Computed values

| Formula | Space group | Case | Method | Remark | Result |
|---|---|---|---|---|---|
| Mg2CdZnTe4 | Pm | - | DFT (PBE) | - | hole conductivity effective mass (directional harmonic mean) 0.315 m₀; arithmetic mean of the Voigt and Reuss shear moduli 13.99 GPa; modulus of elasticity (Hill average) 37.15 GPa |
| PbZr3O4F6 | No. 225 | at p = 8 GPa | r2SCAN meta-GGA | - | cell volume per atom 11.2 Å^3/atom |
| ZrGeO4 | P21/c | - | DFT (PBE) | - | formation energy from the elements -2.44 eV/atom |
| ordered GeS0.5Se0.25Te0.25 | No. 6 | - | GLLB-SC | doubtful | me* 0.38 m₀ |